Calculated properties

HISS predicts that an As dangling bond (backed by two Ga and one In) with added Cl near the interface of Al2O3 on In0.5Ga0.5As(110) (1.0 Å into the In0.5Ga0.5As from interface 2, the lower (110) face of In0.5Ga0.5As against Al2O3) (remark: one site in one model; one charge is only metastable; a lower structure may be missing; the passivant also bonds to other atoms; the passivant doesn't stay bonded at the defect; the defect moves or rebonds away from this site; a nearby site is lower; a lower state of another sort isn't counted; the same calculation in HSE06 missed its lab check) has a transition level above valence band of In0.5Ga0.5As (0/-1) of 1.14 eV and a transition level above valence band of In0.5Ga0.5As (0/-2) of 1.12 eV.